crystal  case  theory  remark  result
the reaction Al(CH3)2Cl* → Al(CH3)2* + Cl* on Al-terminated RuAl(100) precovered with 13.0 F per nm²  1.07 nm² cell  optB88-vdW//rev-vdW-DF2  the same calculation in rev-vdW-DF2 missed its lab check on clean surfaces' barriers; the surface itself rearranges; the layer rearranges into a higher form than its reference, and a lower one may exist; an adsorbed state may be short-lived  activation barrier from the adsorbed reactant 0.44 eV
reaction Si2Cl6* → 2 SiCl3* on Si-terminated tetragonal MoSi2(112) precovered with 3.2 PF3 per nm²  1.24 nm² surface supercell  r2SCAN+rVV10//rev-vdW-DF2  the same calculation in rev-vdW-DF2 missed its lab check on clean surfaces' barriers; an adsorbed state may be short-lived; a lower path may have been missed; only an estimate, as no saddle converged  activation barrier from the adsorbed reactant 0.55 eV
the reaction Nb(CH3)3Cl2* → Nb(CH3)3Cl* + Cl* on Si-terminated NbSi2(10-12) precovered with 5.2 I per nm²  1.53 nm² cell  rev-vdW-DF2  this method missed its lab check on clean surfaces' barriers; the surface itself rearranges; the layer rearranges into a higher form than its reference, and a lower one may exist  activation barrier from the adsorbed reactant 1.83 eV; energy of the transition state relative to the gas-phase reactant 1.18 eV
reaction Co(tmeda)Cl2* → Co(CH3N(CH3)CH2CHN(CH3)CH3)Cl2* + H* on Si-terminated CoSi2(111) precovered with 8.1 Cl per nm²  1.49 nm² cell, tmeda: tetramethylethylenediamine  r2SCAN+rVV10//rev-vdW-DF2  the same calculation in rev-vdW-DF2 missed its lab check on clean surfaces' barriers; the surface itself rearranges; the barrier may be far too high, as the path may not begin at the reactant's lowest pose  activation barrier from the adsorbed reactant 2.45 eV
Ir(acac)(CO)2(ads) → Ir(CO)2(ads) + acac(ads) on Ir(211) at a precoverage of 5.5 H nm⁻²  1.82 nm² cell, acac: acetylacetonate  rev-vdW-DF2  this method missed its lab check on clean surfaces' barriers; an adsorbed state may be short-lived  activation barrier from the adsorbed reactant 0.27 eV
reaction CH4* → CH3* + H* on Si-terminated C54-TiSi2(111) precovered with 10.3 CH3 per nm²  1.36 nm² surface supercell  rev-vdW-DF2  this method missed its lab check on clean surfaces' barriers; the surface itself rearranges; the layer rearranges into a lower form than its reference; the layer has a lower arrangement that the search missed; the barrier may be too high, as the path starts above the reactants' lowest state; counts from the reactant's rearranged layer; the top may be too high, as its layer is in a higher form than the reactant's; may include a further rebuilding of the surface  activation barrier from the adsorbed reactant 3.22 eV
the reaction Ru(EtCp)(dmpd)* → Ru(EtCp)* + dmpd* on Ru(10-15) precovered with 1.2 (EtCp) per nm²  1.69 nm² cell, dmpd: 2,4-dimethylpentadienyl  RPBE//rev-vdW-DF2  -  activation barrier from the adsorbed reactant 0.09 eV; energy of the transition state relative to the gas-phase reactant -0.61 eV
reaction H2* → 2 H* on Al-terminated Al3Ti(110) precovered with 21.4 H per nm²  1.4 nm² surface supercell  RPBE//rev-vdW-DF2  the barrier may be too high, as the path starts above the reactants' lowest state; the layer rearranges into a higher form than its reference, and a lower one may exist; DFT didn't follow the whole path  activation barrier from the adsorbed reactant 1.71 eV; energy of the transition state relative to the gas-phase reactant 1.73 eV
Ta(CH3)2(NH)Cl2* + CH3* formation from Ta(CH3)3(NH)Cl2* on the (10-11) plane of ε-TaN with a terminating N layer  -  rev-vdW-DF2  this method missed its lab check  activation barrier from the adsorbed reactant 0.11 eV
splitting of adsorbed O2 into 2 oxygen adatoms on the (211) surface of rhodium precovered with 1.7 ethylcyclopentadienyl ligands per square nanometer  1.78 nm² surface supercell  r2SCAN+rVV10//rev-vdW-DF2  the same calculation in rev-vdW-DF2 missed its lab check on clean surfaces' barriers; it may split as it lands; the slab's lower magnetic state isn't used  activation barrier from the adsorbed reactant 0.25 eV
Mo(CO)6(a) → Mo(CO)5(a) + CO(a) on hydrogen-precovered molybdenum (321) at 10.8 H nm⁻²  1.67 nm² surface supercell  r2SCAN+rVV10//rev-vdW-DF2  the same calculation in rev-vdW-DF2 missed its lab check on clean surfaces' barriers; it may split as it lands; the saddle has no imaginary mode on a rigid slab  activation barrier from the adsorbed reactant 0.04 eV
the reaction Zr(CH2)(CH3)Cp2* → Zr(CH3)Cp2* + CH2* on Al-terminated D023-ZrAl3(110)  -  rev-vdW-DF2  this method missed its lab check; the barrier may be too low, as DFT didn't follow the whole path  activation barrier from the adsorbed reactant 1.19 eV
reaction Cu(iPr-amd)* → Cu(CH3CH(CH2)NC(CH3)NCH(CH3)CH3)* + H* on Al-terminated θ-CuAl2(001) precovered with 2.7 CH3CH(CH2)CH3 per nm²  1.83 nm² cell, iPr-amd: N,N'-diisopropylacetamidinate  optB88-vdW//rev-vdW-DF2  the same calculation in rev-vdW-DF2 missed its lab check on clean surfaces' barriers; the surface itself rearranges; the layer rearranges into a lower form than its reference; counts from the reactant's rearranged layer; the search may have missed a lower arrangement of the layer  activation barrier from the adsorbed reactant 1.90 eV
Al(CH3CH(CH2)CH3)2Cl* decomposition to Al(CH3CH(CH2)CH3)2* + Cl* on the Al termination of Ni2Al3(10-11)  -  rev-vdW-DF2  this method missed its lab check  activation barrier from the adsorbed reactant 0.27 eV; energy of the transition state relative to the gas-phase reactant -1.71 eV
decomposition of NiCl2* to NiCl* + Cl* over Ni/Si-terminated NiSi(111) in the presence of coadsorbed CH3 (5.2 nm⁻²)  1.16 nm² surface supercell  r2SCAN+rVV10//rev-vdW-DF2  the same calculation in rev-vdW-DF2 missed its lab check on clean surfaces' barriers; the layer rearranges into a higher form than its reference, and a lower one may exist; it may split as it lands; the barrier may be too high, as the path starts above the reactants' lowest state  activation barrier from the adsorbed reactant 0.88 eV
fragmentation of adsorbed SiCl4 into adsorbed SiCl3 and one chlorine adatom on the Si-terminated (112) face of tetragonal WSi2 with silicon predeposited at an areal density of 14.5 atoms/nm²  1.24 nm² surface supercell  RPBE//rev-vdW-DF2  an adsorbed state may be short-lived; the search may have missed a lower arrangement of the layer; the saddle is mainly another motion than the bond's breaking; the reactant is unbound in this method, so this means little  activation barrier from the adsorbed reactant 0.66 eV
reaction Ni(EtCp)2* → Ni(cyclo[C(CHCH3)CHCHCHCH])(EtCp)* + H* on Al/Ni-terminated NiAl(110) precovered with 1.8 CH3CH(CH2)CH3 per nm²  1.64 nm² surface supercell  optB88-vdW//rev-vdW-DF2  the same calculation in rev-vdW-DF2 missed its lab check on clean surfaces' barriers  activation barrier from the adsorbed reactant 0.81 eV
reaction AlH3(N(CH3)3)* → AlH3* + N(CH3)3* on Al-terminated Al3Ta(110) precovered with 5.7 I per nm²  1.4 nm² surface supercell  rev-vdW-DF2  this method missed its lab check on clean surfaces' barriers; the layer rearranges into a higher form than its reference, and a lower one may exist; an adsorbed state may be short-lived; the surface itself rearranges; only an estimate, as no saddle converged  activation barrier from the adsorbed reactant 1.18 eV
the reaction CH2C(CH)O* → CH2C(C)O* + H* on Al/Cu-terminated η2-CuAl(001) (axes b < c < a)  -  rev-vdW-DF2  this method missed its lab check  activation barrier from the adsorbed reactant 1.42 eV
the reaction Si3H8* → SiH3SiH2SiH2* + H* on Si-terminated Mo3Si(110) precovered with 17.0 O per nm²  1.35 nm² cell  optB88-vdW//rev-vdW-DF2  the same calculation in rev-vdW-DF2 missed its lab check on clean surfaces' barriers; the surface itself rearranges; the layer rearranges into a lower form than its reference; an adsorbed state may be short-lived; it may split as it lands; the layer has a lower arrangement that the search missed; counts from the reactant's rearranged layer; the top may be too high, as its layer is in a higher form than the reactant's; the search may have missed a lower arrangement of the layer; may include a further rebuilding of the surface; a lower path, on which other bonds change too, may exist  activation barrier from the adsorbed reactant 1.23 eV
*CH3NCH → *CH3NC + *H on Mo5Si3(110) (Si-terminated)  -  r2SCAN+rVV10//rev-vdW-DF2  the same calculation in rev-vdW-DF2 missed its lab check; the barrier may be too low, as DFT didn't follow the whole path; a much lower path may exist  activation barrier from the adsorbed reactant 1.34 eV
reaction ScCp3* → ScCp2* + (Cp)* on Al/Sc-terminated Al3Sc(111) precovered with 6.9 CH3 per nm²  2.03 nm² surface supercell  RPBE//rev-vdW-DF2  the surface itself rearranges; the layer rearranges into a higher form than its reference, and a lower one may exist; only an estimate, as no saddle converged; the reactant is unbound in this method, so this means little  activation barrier from the adsorbed reactant 1.43 eV
reaction Si3H8* → SiH3SiH2* + SiH3* on Co/Si-terminated CoSi(100) precovered with 1.9 (EtCp) per nm²  1.56 nm² surface supercell  RPBE//rev-vdW-DF2  it may split as it lands  activation barrier from the adsorbed reactant 0.49 eV
reaction NiCp(NO)* → Ni(Cp)* + NO* on Si-terminated NiSi2(111) precovered with 15.6 Ni per nm²  1.15 nm² surface supercell  RPBE//rev-vdW-DF2  -  activation barrier from the adsorbed reactant 0.76 eV; energy of the transition state relative to the gas-phase reactant -0.10 eV